First-principles data

PBEsol gives cubic MgPtZnIn (No. 216) a lowest zone-center optical phonon frequency (negative if imaginary) of 75.58 cm-1. PBEsol gives monoclinic Pb7Sn3 (No. 12) (-2% biaxial strain in the (001) plane) a maximum distance from Pb to its first-shell neighbors of 3.572 angstrom and an εzz (z normal to the (001) plane) of 2.716 %. HSE06 predicts that trigonal ordered Zn0.5Hg0.5S (No. 156) has an atomic volume of 22.9 Å3/atom. HSE06 predicts that cubic thallium chloroplatinate (Tl2PtCl6) (No. 225) has a calculated E_gap of 2.74 eV. PBEsol+DMFT predicts that tetragonal Ni5PtCo2 (No. 139) has a largest persistent d-electron local moment in the paramagnet of 1.429 μ_B, a highest instantaneous on-site magnetic moment of the d electrons of 1.814 μ_B and a mass enhancement m*/m of 2.997. HSE06 gives BaCdGa3 (I-4m2) a calculated E_gap of 0.00 eV. r2SCAN+SOC predicts that tetragonal Ta2WMo2 (No. 107) has an atomic volume of 16.5 Å3/atom. PBEsol gives trigonal CsGaAsH (No. 156) (on the lattice of CsGaPH) (remark: doubtful) an average electronic part of the relative permittivity of 7.974 and a long-wavelength index of refraction (isotropic average) of 2.824. PBEsol gives MgPtZn (Pm) (remark: without LO-TO splitting) a highest optical phonon frequency at Γ of 316 cm-1. r2SCAN predicts that monoclinic Ga2S2Se (No. 9) (-1% biaxial strain in the (001) plane) (remark: without LO-TO splitting) has a highest optical phonon frequency at Γ of 400 cm-1. HSE06 gives trigonal V5WC3 (No. 156) a DOS near EF (about ±0.2 eV) of 0.419 states/eV per atom. PBEsol gives tetragonal HfZr2TiO8 (No. 111) (-1% biaxial strain in the (100) plane) a calculated E_gap of 3.42 eV. r2SCAN gives luzonite-type In0.25Ga0.75N (+1% uniaxial strain along [110]) a strain energy of 0.910 meV/atom and a uniaxial tensile stress (negative in compression) of 2.410 GPa. MACE-MPA-0 (machine-learned potential) gives tetragonal Cs2SrMgBi2 (No. 115) an atomic volume of 44.4 Å3/atom. r2SCAN predicts that tetragonal Sc2HfAu (No. 123) has a heat of formation of -0.40 eV atom⁻¹. r2SCAN gives Na2Pd3O4 (Immm) (+1% uniaxial strain along [001]) (remark: without LO-TO splitting) a highest optical phonon frequency at Γ of 575 cm-1. PBEsol predicts that tetragonal Ti2Sn (No. 139) (+3.6% shear strain between [001] and [100]) has a DOS near EF (about ±0.2 eV) of 1.063 states/eV per atom, a ⟨vF⟩ of 1.898 10⁵ m/s, a strain energy of 6.931 meV/atom and a σ_shear of 3.465 GPa. r2SCAN predicts that tetragonal LiSr2NS (No. 123) has an electron band mass of 0.30 m_0. N12 predicts that tetragonal Mn3Ge (No. 139) (remark: not the ground state) has a DOS near EF (about ±0.2 eV) of 0.770 states/eV per atom, a ⟨vF⟩ of 2.607 10⁵ m/s, a spin polarization near the Fermi level of -13.59 % and a maximum spin magnetic moment on a single atom of 1.727 μ_B. Experimentally, it has an ordered moment of 1.9 μB (D0_22, for Mn, 298 K, composition Mn3.4Ge, site II). MACE-MPA-0 (machine-learned potential) gives trigonal MgYZnGe2 (No. 156) an atomic volume of 22.2 Å3/atom. GW (G0W0 from r2SCAN) gives cristobalite-type boron arsenate (-2.4% biaxial strain in the (110) plane) a calculated E_gap of 8.00 eV. LDA gives Ag2MnPbTe4 (I-42m) (remark: doubtful: it includes the strain energy of another functional's geometry) a heat of formation of 0.09 eV atom⁻¹. HSE06 gives tetragonal AgIn3As2S2 (No. 115) a heat of formation of -0.44 eV atom⁻¹. HSE06 gives Ga2AlBN4 (P3m1) an electron band mass of 0.32 m_0. r2SCAN predicts that orthorhombic V2TaSn (No. 63) has a maximum distance from Ta to its first-shell neighbors of 3.344 angstrom. PBEsol predicts that NbWS3Se (P3m1) (remark: doubtful: it includes the strain energy of another functional's geometry) has a heat of formation of -0.94 eV atom⁻¹. PBEsol gives Mg3Cu2Tl (P4/mmm) an atomic volume of 18.0 Å3/atom. HISS+SOC predicts that rhombohedral CaMgBiBr (No. 166) has a calculated E_gap of 1.53 eV. r2SCAN predicts that orthorhombic AcAg2BS4 (No. 23) has an atomic volume of 20.2 Å3/atom. BEEF-vdW gives Ti4Cr4C3N (I4mm) a DOS near EF (about ±0.4 eV) of 0.436 states/eV per atom. HSE12 predicts that orthorhombic SrCaMg4Al2Sn2 (No. 38) has a DOS near EF (about ±0.2 eV) of 0.209 states/eV per atom. PBEsol gives AgGaSe2 (P-4m2) a heat of formation of -0.38 eV atom⁻¹. In the lab, AgGaSe2 (I-42d) shows a formation enthalpy of -239.4 kJ/mol (298 K, EMF).